[evGW0@r2SCAN] triclinic InAu2AsS4 (P1): calculated E_g (direct) = 2.178 eV
[HSE06] HfSnSSe3 (P3m1), at 1.5 GPa: calculated E_g (direct) = 1.691 eV
[MACE-MPA-0 (machine-learned potential)] tetragonal Ir-Ni-Au compound Ir4NiAu (P4/mmm): elastic constant C44 = 73.56 GPa, Poisson's ratio (Voigt–Reuss–Hill average) = 0.338, v_L (polycrystal) = 4.482 km s⁻¹, polycrystalline transverse sound velocity = 2.219 km s⁻¹, Debye temperature Θ_D from the average sound velocity = 303.8 K
[optB88-vdW] monoclinic Cs4H4TeSSe2 (Cm) (remark: doubtful: it relaxed to a cell whose proportions differ from the given one's by over 8%): calculated E_g (direct) = 2.434 eV
[PBEsol] cubic Mo-Cr compound Mo3Cr (Pm-3n): Poisson's ratio (Voigt–Reuss–Hill average) = 0.317, v_L (polycrystal) = 6.643 km s⁻¹, polycrystalline transverse sound velocity = 3.440 km s⁻¹, Debye temperature Θ_D from the average sound velocity = 469.8 K
[SOGGA] tetragonal Al4P2AsSb (I-4): harmonic mean of the directional hole effective masses = 0.274 m0
[RPA@r2SCAN] 3R-WSe2: E − E_2H = 7.57 meV/atom
[PBEsol] orthorhombic Sn2Cd3SSe4 (Imm2): calculated density = 5.192 g cm⁻³, mean nearest-neighbour distance = 2.599 Å, lattice parameter a = 4.134 Å, unit cell dimension b = 25.85 Å, mean distance between the tin site and the 4 closest atoms = 2.972 Å